Calculated properties

HSE06 gives neutral Si on the Ta site (5-fold site) in Ta2VC2Si (I4mm, no. 107) (30-site supercell, all Δμ = 0 relative to the elemental phases) (remark: doubtful: it includes the strain energy of another functional's geometry) a defect formation enthalpy ΔHf of 3.9 eV.
r2SCAN+D3(BJ)-ATM gives a W-on-Cu substitution (next to 4 Al and 4 Cu) in beta1-Cu3Al (1-in-24 replacement) a substitution energy of 2.0 eV.
PET-OMat-S (machine-learned potential) predicts that a Zn-on-Sn substitution (next to 6 In and 6 Sn) in In7Sn5 (Pmm2, no. 25) (1-in-15 replacement) has a substitution energy of 0.3 eV.
HSE06 gives Nb4W2RuCu (R-3m, no. 166) a N(E) within ~0.4 eV of EF of 0.434 states/eV per atom.
r2SCAN+rVV10 gives the (311) Ni3Si surface (Pm-3m, no. 221) (film thickness 4.2 Å) a surface energy γ of 2.7 J/m^2.
LDA gives SrCF (C2/m, no. 12) an average electron effective mass of 0.79 m0.
r2SCAN+SOC gives Sn3Ge5Si6 (P1, no. 1) a calculated HOMO-LUMO energy gap ΔEHL of 0.023 eV.
MS1 predicts that the (010) SrSn2Se3 surface (Pmc2_1, no. 26) (film thickness 11.0 Å) has an ionisation energy of 4.9 eV.
r2SCAN predicts that a thin (10-10)-oriented layer of Sc3IrGa2Al3 (film thickness ~12 Å, plane indexed on the ordered lattice, In replacing the outermost Ga atoms) has a work function of 3.8 eV.
PBEsol gives the (110) V3Mo2Ru surface (P4/mmm, no. 123) (film thickness 8.5 Å) a N(E) within ~0.2 eV of EF of 0.951 states/eV per atom.
PBEsol gives neutral Fe on the Mn site in HfZrMnFe (F-43m, no. 216) (periodic cell with 32 atoms) an average outward displacement of the defect's nearest neighbors of 0.002 Å and a largest displacement of a host atom of 0.004 Å.
HISS predicts that MoAl (P4/nmm) has a calculated band gap Eg of 0.0 eV.
r2SCAN+rVV10 predicts that B3P2N (Cmcm, no. 63) has a mean interatomic distance between phosphorus and its 3 nearest neighbouring atoms of 1.863 Å.
LDA gives Ni4Hg3Ge (Fmmm) a N(E) within ~0.4 eV of EF of 0.622 states/eV per atom.
r2SCAN gives ScSe5 (Cmcm, no. 63) (remark: doubtful) a N(E) within ~0.4 eV of EF of 0.359 states/eV per atom.
AM05 gives Pb substituting for In (site 2 of 3) in Cu4In3Sn (Pmm2) (1 in 12) a N(E) within ~0.4 eV of EF of 0.320 states/eV per atom.
rVV10 gives an atomically thin sheet of RuTlOCl4 (C2/m, no. 12) (2L) (remark: doubtful) a work function of 6.9 eV.
r2SCAN gives a neutral O vacancy (4-fold site) in Cs2U2O7 (C2/m) (33-atom cell) a total magnetic moment per cell of 2 μ_B and a maximum local spin moment of 1.119 μ_B.
HISS gives the (001) surface of Fe2Pd5 (C2/c) (10.5 Å film) a calculated band gap Eg of 0.0 eV.
HSE03 gives a (100) film of YMn2GeSi (about 8 Å thick, with Cr for the outermost Mn) a N(E) within ~0.2 eV of EF of 0.534 states/eV per atom, a spin polarization around the Fermi energy of 12.49 % and a maximum local spin moment of 3.475 μ_B.
vdW-DF3-opt2 predicts that Pb substituting for Nb in HfNb2Mo (P4/mmm) (1 in 16) has a N(E) within ~0.4 eV of EF of 1.104 states/eV per atom.
r2SCAN predicts that the (11-20) BaCaPt2Ga2 surface (P-3m1, no. 164) (film thickness 6.6 Å) (remark: doubtful) has a N(E) within ~0.2 eV of EF of 0.508 states/eV per atom.
HSE12 predicts that the (11-20) Zr4SiC2P surface (P-6m2, no. 187) (film thickness 6.7 Å) has a N(E) within ~0.2 eV of EF of 0.392 states/eV per atom.
PET-OMat-S (machine-learned potential) predicts that the (100) LaCoAl surface (Pbcm, no. 57) (film thickness 5.6 Å) has a surface energy γ of 0.5 J/m^2.